- gas-phase reaction TiBr(OMe)3 → Ti(OMe)3 + Br: a collision-limit estimate on r2SCAN-D4//PBE0-D3(BJ) (remark: not checked against measurements) log10 of the upper limit to the high-pressure-limit rate constant (s⁻¹) at 200 °C -24.2, log10 of the upper limit to the high-pressure-limit rate constant (s⁻¹) at 300 °C -16.9, log10 of the upper limit to the high-pressure-limit rate constant (s⁻¹) at 400 °C -11.8
- gas-phase reaction MgCp(OSiMe3) → MgCp + OSiMe3: a collision-limit estimate on ωB97M(2)//PBE0-D3(BJ) (remark: not checked against measurements) log10 of the upper limit to the high-pressure-limit rate constant (s⁻¹) at 200 °C -34.5, log10 of the upper limit to the high-pressure-limit rate constant (s⁻¹) at 300 °C -25.2, log10 of the upper limit to the high-pressure-limit rate constant (s⁻¹) at 400 °C -18.7